Calculated properties

LDA run on ordered Ga1.5Al0.5O3 (Cm) finished: mean electron effective mass = 0.28 electron masses
r²SCAN run on O6 Pb1 Si1 Ti2 (P4mm) (remark: doubtful: the gap is so narrow that the bands may be inverted) finished: mean electron effective mass = 1.75 electron masses
PBE run on F10 Hf1 Sn3 (Pmmm), at 9 GPa finished: mean electron effective mass = 0.42 electron masses
r2SCAN+rVV10 run on Al3 B4 N7 (Cm), at 6 GPa finished: mean electron effective mass = 0.55 electron masses
PBEsol run on GeSi5C5Sn (R3), +2% biaxial strain in the (0001) plane finished: mean electron effective mass = 0.34 electron masses
PBE run on rock-salt lithium bromide (Fm-3m), at 0.5 GPa finished: mean electron effective mass = 0.34 electron masses
PBE run on ordered Sc0.5Al0.5N (R-3m), +2% biaxial strain in the (11-20) plane, other dimensions held (remark: doubtful) finished: mean electron effective mass = 0.39 electron masses
r²SCAN run on ordered MoSe0.25Te1.75 (P3m1), +1.5% biaxial strain in the (0001) plane (remark: doubtful: the gap is so narrow that the bands may be inverted) finished: mean electron effective mass = 0.76 electron masses